Simulation summary

| Formula | Case | Functional | Remark | Result |
|---|---|---|---|---|
| Ga vacancy with added 2 H near the interface of amorphous SiO2 on amorphous InGaZnO4 (model 2) | 2.4 Å into the a-InGaZnO4 from interface 1 | r2SCAN meta-GGA | one site in one model; the defect moves or rebonds away from this site; includes a wider rearrangement of the stack; not checked against measurements | E_bind(2 H) referenced to free atoms, positive for binding, q = 0 for both initial and final states 8.32 eV; E_bind(2 H) referenced to free atoms, positive for binding, q = -1 for both initial and final states 9.02 eV; energy released on binding 2 free H atoms, for EF = E_CBM of amorphous InGaZnO4 7.95 eV |
| O vacancy with 2 added H atoms near the amorphous Al2O3/amorphous InGaZnO4 interface | 2.5 Å into the a-InGaZnO4 from interface 2 | r2SCAN meta-GGA | one site in one model; a nearby site is lower; a lower state of another sort isn't counted; a lower structure may be missing; includes a wider rearrangement of the stack; not checked against measurements | E_bind(2 H) referenced to free atoms, positive for binding, q = +2 for both initial and final states 6.23 eV |